Computed values

C36 TiCo2 (No. 194) by MACE-MPA-0 (machine-learned potential) → formation energy from the elements -0.31 eV atom⁻¹
SnZrO3 (No. 99) by DFT-PBEsol → formation energy from the elements -2.49 eV atom⁻¹